First-principles data

* Tl2MnUSe4 [P2/m, no. 10]: HSE06 calculated smallest valence-to-conduction band separation at the same k-point 1.11 eV
* LaCrO3 [R-3c, no. 167]: GW (G0W0@r2SCAN) calculated smallest valence-to-conduction band separation at the same k-point 3.85 eV, calculated band gap with SOC 3.74 eV, QP renormalization factor Z_VBM 0.72, renormalisation factor Z at the conduction-band minimum 0.73; vs experimental value: LaCrO3 (orthorhombic, Pnma): optical gap 3.4 eV (optical measurement)
* SrSn2F11 [Cmmm]: r²SCAN calculated smallest valence-to-conduction band separation at the same k-point 2.48 eV, calculated band gap with SOC 2.48 eV
* FeTaO4 [Cmmm, no. 65]: HSE06 calculated smallest valence-to-conduction band separation at the same k-point 3.36 eV, calculated band gap with SOC 3.30 eV
* OsHBrCl6 [P1, no. 1]: HSE06 calculated smallest valence-to-conduction band separation at the same k-point 1.33 eV
* Tl3Ce3ZrSe8 [R-3m]: r2SCAN+rVV10 calculated smallest valence-to-conduction band separation at the same k-point 0.51 eV, calculated band gap with SOC 0.46 eV
* YAl3N4 [Cm, no. 8]: GW (G0W0@r2SCAN) calculated smallest valence-to-conduction band separation at the same k-point 4.68 eV, QP renormalization factor Z_VBM 0.78, renormalisation factor Z at the conduction-band minimum 0.82, calculated band gap with SOC 4.10 eV, calculated smallest direct gap including spin–orbit coupling (SOC) 4.68 eV
* NiZrF6 [R-3, no. 148]: HSE06 calculated smallest valence-to-conduction band separation at the same k-point 6.50 eV
* C26H32B2N2P2 [P-1]: HSE06 calculated smallest valence-to-conduction band separation at the same k-point 4.92 eV, calculated band gap with SOC 4.89 eV
* Ca2CrRuO6 [P2_1/c, no. 14]: HSE06 calculated smallest valence-to-conduction band separation at the same k-point 1.96 eV
* Ba2CaUO6 [C2/m]: HSE06 calculated smallest valence-to-conduction band separation at the same k-point 4.13 eV, calculated band gap with SOC 3.82 eV, calculated smallest direct gap including spin–orbit coupling (SOC) 3.83 eV
* At2Br [C2]: HSE06 calculated smallest valence-to-conduction band separation at the same k-point 1.55 eV, calculated band gap with SOC 1.05 eV, calculated smallest direct gap including spin–orbit coupling (SOC) 1.13 eV